HSE run on Li2Lu2CdTe5 (P3m1) finished: formation energy = -1.25 eV atom⁻¹
r2SCAN+U run on CoO (P-3m1) finished: mass per unit volume = 6.28 g/cc, ΔE vs. competing phases = 54 meV per atom, DOS at E_F = 0.11 per eV per atom; vs expt.: CoO (halite, Fm-3m): density 6.45 g/cm³ (calculated from molar volume)